First-principles data

| formula | space group | case | functional | remark | result |
|---|---|---|---|---|---|
| (010)-oriented InNiMg surface | Pnma, orthorhombic | 4.3 Å thick layer | rev-vdW-DF2 | - | work function Φ 3.90 eV |
| (11-20)-oriented Zn₄AuHf surface | P6/mmm, hexagonal | 8.6 Å thick layer | r2SCAN+D3(BJ)+SOC | doubtful: it includes the strain energy of another functional's geometry | surface energy per unit area 1.69 J m⁻² |